First-principles data

When HfTi2Sb [P42/mmc] is calculated with GGA-PBEsol, the cell volume per atom is 18 Å³ per atom.